Calculated properties

Formula  Functional  Remark  Through-plane migration barrier across the sheet from the landing site [eV]
isolated K atom on a suspended pristine 1H-WSe₂ monolayer  HSE06+rVV10 on r²SCAN+rVV10 geometries  not checked against measurements  8.39